alpha-quartz SiO2 (P3221), O(i)-P(Si), charge 0, spin 1/2, about C2 symmetry, nucleus: O with 1 P at 1.57 Å, part of the defect and with the most spin | HSE06 hybrid DFT | spin-up minus spin-down p occupation in the atom's PAW sphere 0.668 electrons